Calculated properties

According to vdW-DF-cx, a neutral Se monovacancy ($\mathrm{V_{Se}}$) in Y$_{4}$Se$_{3}$S in Pm-3m, No. 221 (32-atom host supercell, chemical potentials taken from the elemental phases) (remark: doubtful: it includes the strain energy of another functional's geometry) has a defect formation energy of 4.0 eV. According to BEEF-vdW, the (010) surface of Ru2Si in Pnma (6.0 Å film) has a density of states within about 0.2 eV of the Fermi level of 0.996 states/eV per atom. At the DFT (r2SCAN) level, Pt$_{5}$Al in Cmmm, No. 65 shows a density of states within about 0.4 eV of the Fermi level of 0.684 states/eV per atom. At the r2SCAN+rVV10 level, Ag replacing Mg ($\mathrm{Ag_{Mg}}$) (site 3 of 3) in Mg$_{5}$Zn$_{3}$O$_{8}$ in P2/m, No. 10 (sublattice concentration 1/10) shows a net spin moment of the cell of 1 μB and a largest spin moment on one atom of 0.428 μB. At the r2SCAN+rVV10 level, the (001) surface of FeAlGe in P4/nmm, No. 129 (10.9 Å slab) shows a work function of 4.1 eV. According to r2SCAN+rVV10, In replacing Ga ($\mathrm{In_{Ga}}$) in NiGaSn in F-43m, No. 216 (sublattice concentration 1/8) has a substitution energy of 0.3 eV. At the DFT (LDA) level, ZnAlNO in Pca2$_{1}$, No. 29 shows an energy of formation of -1.8 eV per atom. According to PET-OMat-S (machine-learned potential), Rh substituting for Ag in alpha′-Ag3In in Pm-3m (1 in 24) has a substitution energy of -0.2 eV.